Calculated properties

mBEEF predicts that Y3AsS2 (space group Immm) (remark: doubtful: it includes the strain energy of another functional's geometry) has an enthalpy of formation of -2.1 eV atom⁻¹.

DFT (PBEsol) predicts that Pd₆SnTe₂ (space group I4mm) has an enthalpy of formation of -0.4 eV atom⁻¹.

rev-vdW-DF2 predicts that RbKSe₅ (space group Cm) (remark: doubtful: it includes the strain energy of another functional's geometry) has an enthalpy of formation of -0.6 eV atom⁻¹.

DFT-LDA predicts that a nanosheet of InBi₂Se₄ (space group R3̄m) (1 layer thick) (remark: doubtful: it includes the strain energy of another functional's geometry) has an enthalpy of formation of -0.3 eV atom⁻¹.

DFT-LDA gives SrGeV₂O₈ (space group C2/m) (remark: doubtful: it includes the strain energy of another functional's geometry) an enthalpy of formation of -2.7 eV atom⁻¹.

PET-OMat-S (machine-learned potential) gives Ba₂Y₂Bi₂S (space group I4/mmm) an enthalpy of formation of -1.2 eV atom⁻¹.

DFT (r2SCAN) predicts that Mg8AuAl2 (space group Immm) has an enthalpy of formation of -0.1 eV atom⁻¹.

vdW-DF-cx predicts that MgPt₂Al (space group I4/mmm) (remark: doubtful: it includes the strain energy of another functional's geometry) has an enthalpy of formation of -0.9 eV atom⁻¹.

rMS-RPBEl gives LaY₂In (space group I4̄m2) (remark: doubtful: it includes the strain energy of another functional's geometry) an enthalpy of formation of -0.3 eV atom⁻¹.

hybrid DFT (HSE06) predicts that Pt7ZnSi2 (space group I4/mmm) (remark: doubtful: it includes the strain energy of another functional's geometry) has an enthalpy of formation of -0.7 eV atom⁻¹.

PET-MAD-S 1.6 (machine-learned potential) predicts that Sr₄IrPd (space group C2/c) has an enthalpy of formation of -0.3 eV atom⁻¹.

rMS-RPBEl predicts that K₂MgGeS₄ (space group C2) (remark: doubtful: it includes the strain energy of another functional's geometry) has an enthalpy of formation of -1.0 eV atom⁻¹.

SOGGA11 predicts that Y3GaCu4O8 (space group C2/m) (remark: doubtful: it includes the strain energy of another functional's geometry) has an enthalpy of formation of -1.7 eV atom⁻¹.

DFT-LDA gives Ga4Al2P4SbAs (space group Cmmm) (remark: doubtful: it includes the strain energy of another functional's geometry) an enthalpy of formation of -0.1 eV atom⁻¹.

DFT (PBEsol) predicts that Cr12PdRh3 (space group Fm-3) has an enthalpy of formation of 0.1 eV atom⁻¹.

DFT (PBEsol) gives YPt₂Si (space group Pnma) an enthalpy of formation of -1.2 eV atom⁻¹.

r2SCAN+D3(BJ) predicts that a nanosheet of Cu₂SnCl₆ (space group R3̄) (1 layer thick) has an enthalpy of formation of -0.9 eV atom⁻¹.

hybrid DFT (HSE06) predicts that Ga₃NAsSb (space group Cm) (remark: doubtful: it includes the strain energy of another functional's geometry) has an enthalpy of formation of -0.2 eV atom⁻¹.

PET-MAD-S 1.6 (machine-learned potential) gives Hf₂TiSnS₄Se₄ (space group C2/m) (remark: doubtful: it includes the strain energy of another functional's geometry) an enthalpy of formation of -1.3 eV atom⁻¹.

vdW-DF2 predicts that V₄Cr₅ (space group C2/m) has an enthalpy of formation of -0.1 eV atom⁻¹.

DFT (r2SCAN) predicts that La3RhAl3Ge2 (space group P-62m) has an enthalpy of formation of -0.8 eV atom⁻¹.

r2SCAN+D3(BJ)-ATM predicts that CaGa4 (space group I4/mmm) (remark: doubtful: it includes the strain energy of another functional's geometry) has an enthalpy of formation of -0.4 eV atom⁻¹.

optB88-vdW predicts that La₃Al₄Sn₂ (space group C2/m) (remark: doubtful: it includes the strain energy of another functional's geometry) has an enthalpy of formation of -0.6 eV atom⁻¹.

DFT (PBEsol) predicts that Sn3Ge4C (space group P3m1) has an enthalpy of formation of 0.4 eV atom⁻¹.